Computed values

We ran LAK ΔSCF on r2SCAN geometries on an In atom (neighbours O at 2.01, 2.13, 2.15 and 2.20 Å; H at 1.88 Å; nearest metal Ga at 3.07 Å; 1.88 Å from the defect) at an O vacancy holding one H (charge -1; as H on metal; the missing O was bonded to 2 In and 1 Zn; nearest metals In at 1.9 Å, In at 2.0 Å, In at 2.6 Å, Ga at 3.2 Å and Ga at 3.3 Å) in a-InGaZnO₄ model prepared by cooling at 270 K/ps (remark: not checked against measurements; a learned potential made the glass; metals trap two of the electrons, and in HSE06 such forms are almost never as stable as charge +1; includes a lasting rearrangement of the glass; without the cell's charged background, about 0.2 eV higher per unit of positive charge) and found that its ΔEB(In 3d) with respect to the pristine-film In average is 0.04 eV.